Computed values

compound  symmetry  method  total magnetic moment per atom [μ_B/atom]
Ba2CeSnO6  I4/m  r2SCAN meta-GGA  0.00
Pt3Pd6RuMn2  P-3m1  r2SCAN meta-GGA  1.12